Computed values

Q: What does GGA-PBEsol give for Bi$_2$CaMg$_2$ (P-3m1, #164) (ε$_{biax}$ = +0.75% in the (0001) plane)?
A: The theoretical bandgap energy is 0.40 eV.

Q: What does DD-RSH-CAM give for ilmenite-type CdGeO$_3$?
A: The theoretical bandgap energy is 4.63 eV.

Q: What does HSE06 hybrid DFT give for Au$_2$O$_3$ (Fdd2, #43)?
A: The theoretical bandgap energy is 2.59 eV.

In experiments on unstrained SeZn (zincblende, F-43m), the band gap is 2.82 eV (0 K).
Q: What does TM give for SeZn (ε$_{biax}$ = -1% in the (110) plane)?
A: The theoretical bandgap energy is 1.60 eV.

Task: estimate the HSE06 hybrid DFT result for Al$_2$Hf$_3$Zr (P-3m1, #164).
Answer: theoretical bandgap energy 0.00 eV

Task: estimate the HSEsol result for Ba3Cd3SbAs2H3 (R3).
Answer: theoretical bandgap energy 1.73 eV

Q: What does HSE06 hybrid DFT give for BeFH (I2$_1$2$_1$2$_1$, #24) (ε$_{biax}$ = -2% in the (100) plane)?
A: The theoretical bandgap energy is 8.05 eV.

Q: What does PBEsol+DMFT give for Fe$_4$HfPd (F-43m, #216) (shear strain of +4.5% between the [110] and [001] directions)?
A: The theoretical bandgap energy is 0.00 eV.

Task: estimate the DFT-LDA result for Ba$_4$Bi$_4$InTl$_3$ (Cm, #8) (at the lattice parameters of Ba$_4$Tl$_3$InSb$_4$).
Answer: theoretical bandgap energy 0.63 eV

Task: estimate the HSE06 hybrid DFT result for Mg$_4$O$_5$Zn (Immm, #71) ((010)-plane biaxial strain: -3%, cell clamped out of plane).
Answer: theoretical bandgap energy 5.74 eV

Task: estimate the r²SCAN0 result for GeH$_6$K$_2$ (Fm-3m, #225).
Answer: theoretical bandgap energy 2.89 eV

Q: What does HLE16 give for AgLiIn2Se4 (I-4)?
A: The theoretical bandgap energy is 1.82 eV.